the gas-phase dissociation InH2 → InH + H
functional: r2SCAN-D4//ωB97X-D3(BJ)
remark: not checked against measurements
0 K bond dissociation energy: 1.56 eV

dissociation of WO2I into WO2 and I in the gas phase
functional: CCSD(T)//ωB97X-D3(BJ)
remark: not checked against measurements; some of this molecule's thresholds have a large triples correction
0 K bond dissociation energy: 3.36 eV

dissociation of TaCl3I into TaCl3 and I in the gas phase
functional: B2GP-PLYP-D3(BJ)//ωB97X-D3(BJ)
remark: not checked against measurements; includes a large, rough spin-orbit shift; a ground state's spin is unsure
0 K bond dissociation energy: 3.09 eV

gas-phase B(GeH3)Cl2 fragmentation yielding BCl2 and GeH3
functional: PBE0-D3(BJ)//ωB97X-D3(BJ)
remark: not checked against measurements
0 K bond dissociation energy: 3.37 eV

gas-phase dissociation Fe(OH)(Me-amd) → Fe(OH) + Me-amd, Me-amd: N,N'-dimethylacetamidinato
functional: r2SCAN-D4//ωB97X-D3(BJ)
remark: not checked against measurements; a ground state's spin is unsure
0 K bond dissociation energy: 3.94 eV

gas-phase dissociation SiH2(thf) → SiH(thf) + H, thf: tetrahydrofuran
functional: PBE0-D3(BJ)//ωB97X-D3(BJ)
remark: not checked against measurements
0 K bond dissociation energy: 3.14 eV

gas-phase dissociation Ti(NCO)(OMe)3 → Ti(OMe)3 + NCO
functional: PBE0-D3(BJ)//ωB97X-D3(BJ)
remark: not checked against measurements
0 K bond dissociation energy: 4.33 eV

gas-phase dissociation HCOOMe → CH2OCHO + H, parent molecule: methyl formate
functional: CCSD(T)//ωB97X-D3(BJ)
remark: not checked against measurements
0 K bond dissociation energy: 4.23 eV

dissociation of PH2 into PH and H in the gas phase
functional: CCSD(T)//ωB97X-D3(BJ)
remark: not checked against measurements
0 K bond dissociation energy: 3.24 eV

gas-phase TiF4(AsH3) fragmentation yielding TiF4 and AsH3
functional: ωB97M-V//ωB97X-D3(BJ)
remark: not checked against measurements
0 K bond dissociation energy: 0.11 eV

the gas-phase dissociation HfCp(OMe)2 → Hf(OMe)2 + Cp
functional: B2GP-PLYP-D3(BJ)//ωB97X-D3(BJ)
remark: not checked against measurements
0 K bond dissociation energy: 4.23 eV

dissociation of SiCl3(O2CH) into SiCl2(O2CH) and Cl in the gas phase
functional: CCSD(T)//ωB97X-D3(BJ)
remark: not checked against measurements
0 K bond dissociation energy: 4.78 eV

dissociation of TaH2Cl into TaH2 and Cl in the gas phase
functional: B2GP-PLYP-D3(BJ)//ωB97X-D3(BJ)
remark: not checked against measurements; a ground state's spin is unsure
0 K bond dissociation energy: 5.31 eV

gas-phase dissociation IrH(chd) → Ir(chd) + H, chd: 1,3-cyclohexadiene
functional: B2GP-PLYP-D3(BJ)//ωB97X-D3(BJ)
remark: not checked against measurements
0 K bond dissociation energy: 3.73 eV

dissociation of WOBr2 into WOBr and Br in the gas phase
functional: ωB97M-V//ωB97X-D3(BJ)
remark: not checked against measurements; a ground state's spin is unsure
0 K bond dissociation energy: 3.99 eV

gas-phase dissociation HfCl2(OMe)2 → HfCl(OMe)2 + Cl
functional: PBE0-D3(BJ)//ωB97X-D3(BJ)
remark: not checked against measurements
0 K bond dissociation energy: 5.27 eV

the gas-phase dissociation AlMe(OMe) → AlMe + OCH3
functional: PBE0-D3(BJ)//ωB97X-D3(BJ)
remark: not checked against measurements
0 K bond dissociation energy: 3.32 eV

dissociation of CH3CHFCH3 into CH3CFCH3 and H in the gas phase, parent molecule: 2-fluoropropane
functional: PBE0-D3(BJ)//ωB97X-D3(BJ)
remark: not checked against measurements
0 K bond dissociation energy: 3.92 eV

gas-phase dissociation InMe(vinyl) → In(vinyl) + CH3
functional: CCSD(T)//ωB97X-D3(BJ)
remark: not checked against measurements
0 K bond dissociation energy: 1.01 eV

dissociation of C2F5I into CF2ICF2 and F in the gas phase, parent molecule: pentafluoroiodoethane
functional: ωB97M-V//ωB97X-D3(BJ)
remark: not checked against measurements
0 K bond dissociation energy: 5.26 eV

dissociation of TiCl4(CO) into TiCl3(CO) and Cl in the gas phase
functional: B2GP-PLYP-D3(BJ)//ωB97X-D3(BJ)
remark: not checked against measurements
0 K bond dissociation energy: 3.54 eV

gas-phase dissociation SH(NEtMe) → SH + NEtMe
functional: ωB97M-V//ωB97X-D3(BJ)
remark: not checked against measurements
0 K bond dissociation energy: 2.51 eV

gas-phase dissociation SiCpF2 → SiF2 + Cp
functional: PBE0-D3(BJ)//ωB97X-D3(BJ)
remark: not checked against measurements
0 K bond dissociation energy: 1.17 eV

dissociation of AuCl(PF3) into Au(PF3) and Cl in the gas phase
functional: r2SCAN-D4//ωB97X-D3(BJ)
remark: not checked against measurements
0 K bond dissociation energy: 4.55 eV

gas-phase dissociation Ru(iPrCp)2 → Ru(iPrCp) + iPrCp
functional: r2SCAN-D4//ωB97X-D3(BJ)
remark: not checked against measurements
0 K bond dissociation energy: 5.87 eV

dissociation of TaI5 into TaI4 and I in the gas phase
functional: PBE0-D3(BJ)//ωB97X-D3(BJ)
remark: not checked against measurements
0 K bond dissociation energy: 2.02 eV

the gas-phase dissociation SiH2(SMe) → SiH2 + SMe
functional: CCSD(T)//ωB97X-D3(BJ)
remark: not checked against measurements
0 K bond dissociation energy: 2.68 eV

gas-phase dissociation W(O)Me → WMe + O
functional: PBE0-D3(BJ)//ωB97X-D3(BJ)
remark: not checked against measurements
0 K bond dissociation energy: 7.08 eV

gas-phase dissociation Si(O)MeCl → Si(O)Me + Cl
functional: B2GP-PLYP-D3(BJ)//ωB97X-D3(BJ)
remark: not checked against measurements
0 K bond dissociation energy: 4.50 eV

the gas-phase dissociation Ni(CO)2(PF3) → Ni(CO)(PF3) + CO
functional: r2SCAN-D4//ωB97X-D3(BJ)
remark: not checked against measurements
0 K bond dissociation energy: 1.87 eV

gas-phase dissociation BMe2Br → BMe2 + Br
functional: ωB97M-V//ωB97X-D3(BJ)
remark: not checked against measurements
0 K bond dissociation energy: 4.56 eV

dissociation of PHCl2 into PHCl and Cl in the gas phase
functional: CCSD(T)//ωB97X-D3(BJ)
remark: not checked against measurements
0 K bond dissociation energy: 3.27 eV